Formula; Symmetry; Theory; Work function [eV]
intermetallic Pt7Sn3(001) surface; C2/m, No. 12; r2SCAN meta-GGA; 4.40
KNb12C8Se8(0001) surface; P-3m1, No. 164; r2SCAN meta-GGA; 2.30